First-principles data

anatase titanium dioxide, (110) face, 4.0 Å film by HSE06 → theoretical direct band gap 3.490 eV [experimental value: bulk TiO2 (anatase, I41/amd): smallest direct gap 3.5 eV]